{"formula": "orthorhombic Co6FeMn", "sg": "Amm2", "xc": "DFT (r2SCAN)", "cell volume per atom [Å³/atom]": 11.4}